DFT results

[DFT-PBE] SiGe (space group Pmma, no. 51): E_form = 0.0 eV per atom